Simulation summary

Formula  Symmetry  Case  Method  Remark  Result  expt.
Mn6IrNiN2  P4/mmm  at 2.5 GPa  DFT (PBE)  -  DOS near E_F (about ±0.2 eV) 1.139 states/eV per atom  -
Al2RhCu  P4/mmm  at a pressure of 12 GPa  DFT (PBE)  -  DOS near E_F (about ±0.2 eV) 0.269 states/eV per atom; average v_F 7.676 10⁵ m/s  -
ZnHgS2  P-3m1  -  rev-vdW-DF2  without LO-TO splitting  top zone-centre optical mode 249 cm⁻¹  -
TaVC2  P4/mmm  -  DFT (PBEsol)  -  formation energy -0.5 eV/atom  -
AlGaP2  Cm  +2.4% uniaxial deformation along [010], cell otherwise fixed  mBJ  doubtful  electron effective mass 0.37 mₑ  -
TiTaC2  R-3m  -  MACE-MPA-0 (machine-learned potential)  -  atomic volume 11 A^3/atom  -
ZnCd7S8  P3m1  biaxially strained by +0.8% in the (11-20) plane  PET-OMat-S (machine-learned potential)  -  strain energy E_s 0.795 meV/atom; mean biaxial stress (tension positive) 0.644 GPa  -
potassium iodide  Fm-3m  at a pressure of 4.5 GPa  GW (G₀W₀@LDA)  -  calculated minimum direct energy gap 6.437 eV  KI (Fm-3m) at ambient pressure: band gap 6.17 eV